DFT results

With r2SCAN meta-GGA, we obtain for In3AgAu3Pd2 in P-62m, #189 a ΔEf of -0.24 eV/atom. Calculations on TlNa4Cl5 in Immm with vdW-DF-cx yield a ΔEf of -1.89 eV/atom. With PET-MAD-S 1.6 (machine-learned potential), we obtain for InPdF6 in P2/c, #13 a ΔEf of -2.11 eV/atom. Calculations on SnGe3Te4 in Pmmm, #47 with rSCAN yield a ΔEf of -0.05 eV/atom. Calculations on NbBi2LiO6 in R3, #146 with MACE-MPA-0 (machine-learned potential) yield a ΔEf of -1.99 eV/atom. Calculations on Al4GaP4Sb in R3m, #160 with r2SCAN meta-GGA yield a ΔEf of -0.54 eV/atom. With GGA-PBEsol, we obtain for Cu2CdGeS3Se in Cm a ΔEf of -0.41 eV/atom. With r2SCAN meta-GGA, we obtain for Mo8Ir in I4/mmm a ΔEf of 0.05 eV/atom. Calculations on CdAg2SiSSe3 in Cm, #8 with HSE06 hybrid DFT (remark: doubtful: it includes the strain energy of another functional's geometry) yield a ΔEf of -0.48 eV/atom. With GGA-PBEsol, we obtain for BiHfSr2O6 in R3, #146 a ΔEf of -2.66 eV/atom. Calculations on Sn4Ga3AlS4 in Pm, #6 with DFT-LDA (remark: doubtful: it includes the strain energy of another functional's geometry) yield a ΔEf of -0.41 eV/atom. Calculations on MoSc2S in R-3m, #166 with HSE06 hybrid DFT yield a ΔEf of -0.70 eV/atom. Calculations on GaAlAg2S4 in I-4, #82 with MS2 (remark: doubtful: it includes the strain energy of another functional's geometry) yield a ΔEf of -0.65 eV/atom. Calculations on Zn2Ir2La in I4/mmm, #139 with HSE06 hybrid DFT yield a ΔEf of -0.51 eV/atom. Calculations on C18H12N2O2 in C2 with r2SCAN+D3(BJ) yield a ΔEf of -0.02 eV/atom. With SCAN, we obtain for GaNiPdHf in F-43m, #216 (remark: doubtful: it includes the strain energy of another functional's geometry) a ΔEf of -0.66 eV/atom.